| Compound | Symmetry | System | Functional | Remark | Result |
|---|---|---|---|---|---|
| monoclinic ZrO2 | - | Zr vacancy, charge -1, spin 1/2, about C1 symmetry, nucleus: Zr with 7 O at 2.04 to 2.39 Å, 3.34 Å from the atom with the most spin | r2SCAN on HSE06 geometries | the state is in doubt; the isotropic part lacks core polarization; in a test radical the isotropic part was over 25% off the all-electron value | anisotropic component (A∥ − A_iso)/2 of the ⁹¹Zr hyperfine tensor -0.20 MHz |
| SiO2/4H-SiC (polar faces) | - | O atom (bonded to 1 H at 0.98 Å and 2 Si at 1.76 Å; 4.2 Å from the defect's centre; 4.3 Å into the amorphous SiO2 from the interface at the Si face (0001) of 4H-SiC) at an O vacancy (charge +2; 3.8 Å into the amorphous SiO2 from the interface at the C face (000-1) of 4H-SiC) in a stack | PBEsol ΔSCF on HSE06 geometries | atoms' shifts narrowly missed their lab check; one small model of the interface; atoms move off their sites; not converged with the cell's size | O 1s BE shift vs. the same atom without the defect 4.17 eV; initial-state term of ΔEB(O 1s) relative to the same atom in the defect-free model 4.27 eV |
| reaction Ru(EtCp)* + O* → Ru* + cyclo[C(CH2CH3)CHCH(O)CHCH]* on Ru(10-11) | - | - | harmonic transition-state theory on r2SCAN+rVV10//rev-vdW-DF2 | the same calculation in rev-vdW-DF2 missed its lab check on barriers; the path may rise further; only an estimate, as no saddle converged | log10 of the forward rate coefficient in s⁻¹ per surface site at 200 °C, for unit coverages of the reactants -10.1; log10 of the forward rate coefficient in s⁻¹ per surface site at 300 °C, for unit coverages of the reactants -6.3; log10 of the forward rate coefficient in s⁻¹ per surface site at 400 °C, for unit coverages of the reactants -3.7; lg(k_rev/s⁻¹) at 300 °C, site-normalised, unit coverages 4.7 |
| WSi2 | I4/mmm, no. 139 | V_W–B complex, B coordination: 4 Si + 3 W, vacancy E_f included, B ref.: B2H6 with H2 evolved, W ref.: pure element | r2SCAN meta-GGA | not checked against measurements; vacancy energies converge slowly with the cell's size in this crystal | solution energy E_sol excluding zero-point energy 5.30 eV; ZPE-corrected solution energy 4.97 eV |
| initially bare bixbyite In2O3(111) surface at an adsorbed HF coverage of 5.1 nm⁻² | - | 1.78 nm² surface cell | r2SCAN+rVV10 | a rebuilt layer, which a real surface needn't reach; from a provisional projection | pre-modification mean ICOHP of the back bonds to In that survive, at surface O that becomes bonded to 1 added H -4.20 eV; final-state average ICOHP of the unbroken back bonds to In of surface O atoms having 1 added H neighbors -2.96 eV |
| TaTiN2 | I41/amd, no. 141 | interstitial Ru diffusion, atomically ordered alloy | RPBE on r2SCAN geometries | not checked against measurements | migration energy along [010] 0.77 eV; migration energy for three-dimensional diffusion 0.91 eV; transition-state solution energy of Ru, highest saddle, vs. elemental bulk Ru 8.37 eV |
| pseudomorphic Mo on Ir(100) | - | 3 monolayers | r2SCAN+rVV10 | - | electron work function 4.61 eV; d_min between first-ML atoms and substrate Ir 2.70 Å; Bader atomic charge averaged over the first layer 0.46 e; magnitude of the Hirshfeld spin moment per top-layer atom 0.00 Bohr magnetons; first moment of the top layer's d-projected DOS relative to EF -0.18 eV |
| gas-phase reaction Te(NHMe)2 → Te(NHMe) + NHMe | - | - | a collision-limit estimate on CCSD(T)//PBE0-D3(BJ) | not checked against measurements | maximum possible log10 k∞ at 200 °C, k∞ in s⁻¹ -3.4; maximum possible log10 k∞ at 300 °C, k∞ in s⁻¹ 0.5; maximum possible log10 k∞ at 400 °C, k∞ in s⁻¹ 3.2 |
| amorphous InGaZnO4 of low density (5.24 g/cm³) | - | Zn atom (bonded to 3 O and 1 H; to 4 O without the defect; 1.73 Å from the defect) at an O vacancy holding one H (charge +1; as H on metal; the missing O was bonded to 1 In, 1 Ga and 1 Zn; nearest metals Ga at 1.6 Å, Zn at 2.1 Å, In at 2.5 Å, Zn at 3.0 Å and In at 3.6 Å) | HSE06 on r2SCAN geometries | such values missed their lab check; a learned potential made the glass | ⁶⁷Zn NQCC (C_Q) 32.8 MHz |
| one Ag atom on free-standing pristine graphene, at 4% biaxial tension | - | - | RPBE on r2SCAN+rVV10 geometries | the same calculation in r2SCAN+rVV10 missed its lab check | maximum binding energy over all sites, relative to the free atom (positive = bound) -0.27 eV; transition-state energy relative to the isolated atom, for passage through the sheet 10.38 eV |
| SiH2CH3* → SiHCH3* + H* on the Sc/Si-terminated ScSi(010) surface (lattice constants c < a < b) | - | - | r2SCAN+rVV10//rev-vdW-DF2 | not checked against measurements; the program warned about an electronic state | ΔE_rxn (species adsorbed separately) -0.11 eV |
| F-terminated m-HfO2(-111) (18.3 F nm⁻²) | - | ligand transfer F* + BBr3 → Br* + BFBr2, which hands Br to a top Hf atom (originally bonded to 5 F and 3 O), 1.31 nm² surface cell | r2SCAN+rVV10 | a surface atom is also pulled from its site; the product has a lower form; the starting site has a lower form; the surface is metastable, as it has a lower form | new Br–Hf bond length in the product 2.44 Å |
| cubic AlP | - | Co substituting for Al, defect density 1e20 cm-3, -1 charge state, 3 unpaired spins, electron-phonon scattering not included | r2SCAN + T-matrix and Boltzmann transport | this method missed its lab check on dopants that give free carriers; the defect's scattering is probably a little low; leaves out scattering by the defect's spin or reorientation | reduction in lattice thermal conductivity at room temperature 37 %; increase in thermal resistivity at room temperature 5.6 m K/kW |
| polar orthorhombic (Pca21) ZrO2 with Ni on 6.25% of the cation sites and compensating vacancies on 3.12% of the O sites | - | unstressed, one Zr30Ni2O62 special quasi-random structure, single-domain, long axis labelled 1, positive 3 along the polarization relative to the fluorite parent phase | r2SCAN meta-GGA | not checked against measurements | piezoelectric charge coefficient (d33) -0.6 pm/V; piezoelectric charge coefficient (d31) -1.5 pm/V; piezoelectric charge coefficient (d32) -3.2 pm/V; piezoelectric charge coefficient (d15) -1.4 pm/V; piezoelectric charge coefficient (d24) 11.6 pm/V; piezoelectric strain coefficient d33,f of a laterally clamped film, along c -2.04 pm/V |
| fluorosilicate glass (SiOF) with 7% F (modelled as Si36F8O68) | - | one NH3 molecule, at one cell's bottleneck, in a ring of 8 Si and 8 O atoms, centred 1.71 Å from the nearest atom of the undisturbed glass, closest contact H to O 2.15 Å | PBE0-D3(BJ) on r2SCAN+rVV10 geometries | not checked against measurements; the glass is a bond-switching model; a lower path may be missing | activation energy for permeation, from the gas phase to the top of the easiest path through the glass 0.57 eV; ETS − E_min for diffusion (TS: highest point of the easiest path through the glass, min: lowest-energy site) 1.14 eV |
| gas-phase dissociative electron attachment e⁻ + ZrCpF → ZrCp + F⁻ | - | - | r2SCAN-D4//ωB97X-D3(BJ) | not checked against measurements; a ground state's spin is unsure | thermochemical threshold at 0 K 3.58 eV |